Calculated properties

r2SCAN + SOC gives C$_{13}$H$_8$AgF$_3$N$_2$O$_3$S$_2$ (P$\bar{1}$) a spin splitting of the valence band of 0.00 meV, a valence-band linear Rashba/Dresselhaus spin-splitting coefficient of 0.00 eV Å, a SOC-induced conduction-band spin splitting of 0.00 meV and a conduction-band spin-splitting coefficient α of 0.00 eV Å.
r2SCAN gives germanium(IV) nitride (Ge$_3$N$_4$) (I$\bar{4}$3d) a NN Ge–N separation of 1.85 Å.